Simulation summary

3R graphite (carbon), +1.5% equibiaxial strain in (0001) by r2SCAN+rVV10 -> lowest optical phonon frequency at Γ (imaginary shown as negative) 876.2 cm⁻¹
Mg4CdZnO6 (P2/m), at 12 GPa by DFT (PBEsol) -> lowest optical phonon frequency at Γ (imaginary shown as negative) 128.0 cm⁻¹, average high-frequency dielectric constant 3.804, polarization-averaged long-wavelength refractive index 1.950
Al2NP (P-4m2, tetragonal), at the lattice parameters of Ga2NP by RPBE -> lowest optical phonon frequency at Γ (imaginary shown as negative) 200.7 cm⁻¹
ZnGeN2 (zinc germanium nitride) (P3m1, trigonal) by SevenNet-l3i5 (machine-learned potential) -> lowest optical phonon frequency at Γ (imaginary shown as negative) 116.8 cm⁻¹
MgZnSe2 (P3m1, trigonal) by DFT (PBEsol) -> lowest optical phonon frequency at Γ (imaginary shown as negative) 50.13 cm⁻¹, average high-frequency dielectric constant 5.978
InGe2N (P6_3/mmc, hexagonal) by MACE-MPA-0 (machine-learned potential) -> lowest optical phonon frequency at Γ (imaginary shown as negative) -228.5 cm⁻¹
half-Heusler ScPdSb (F-43m), +2.25% biaxial strain in the (110) plane, other dimensions held by SevenNet-l3i5+D3(BJ) (machine-learned potential) -> lowest optical phonon frequency at Γ (imaginary shown as negative) 153.3 cm⁻¹
sphalerite-type cadmium telluride, -0.75% equibiaxial strain in (001) by DFT (PBEsol) -> lowest optical phonon frequency at Γ (imaginary shown as negative) 143.6 cm⁻¹